DFT results

At the optB88-vdW//r2SCAN+rVV10 level, the reaction MoO2Cl2 → MoO2Cl* + Cl* at a full inhibitor layer of acetylacetone (enol) (bound by Hacac → C5H7O2* + ½ H2; 3.3 per nm²), less one molecule per cell, on bare molybdenum(110) (1.54 nm² periodic slab model) (remark: not checked against measurements; its electronic state is in doubt) shows a ΔE_rxn (separated reactants → adsorbed products) of -2.39 eV.

According to RPBE//r2SCAN+rVV10, the reaction N (adatom) + Ge (top layer) → N (top layer) + Ge (adatom) (an adatom's exchange into the top layer) on 2×1 reconstruction of the clean Ge(001) surface (2.56 nm² simulation cell) (remark: not checked against measurements) has a reaction energy ΔE of -0.12 eV.

According to r2SCAN on r2SCAN+rVV10 geometries, the reaction Si-C + H2O → Si-OH + H-C of one molecule with one Si-C bond in SiOCN (amorphous, 11 at% H, model formula Si₄₀O₄₀N₁₈C₁₀H₁₄) (at one 1.98 Å bond picked for a low transition state and for a low product, with the attacked Si bonded to 2 O, 1 N and 1 C, and the leaving C to 2 H and 2 Si at angles of 97°, 109° and 140° to the bond) (remark: the same calculation in r2SCAN+rVV10 missed its lab check on reaction energies; the glass is a bond-switching model) has an energy of reaction from the separated gas molecule and glass, negative when energetically favored of -2.92 eV.

According to rev-vdW-DF2//r2SCAN+rVV10, the reaction O-H* + HfCl4 → O-HfCl3* + HCl at a full inhibitor layer of bis(dimethylamino)dimethylsilane (bound by SiMe2(NMe2)2 + H* → SiC4H12N* + C2H7N; 3.1 per nm²) on amorphous Ta₂O₅ with 4.7 OH per 100 Å² of surface (1.27 nm² periodic slab model) (remark: not checked against measurements; one patch of a glass that a learned potential made; the separated products may be too high; the slab has a lower form) has a reaction energy between isolated reactants and isolated products of 1.12 eV.